β-Si3N4 in P63/m, started as P63 | GGA-PBE | ΔE relative to P63/m: 0.00 meV atom⁻¹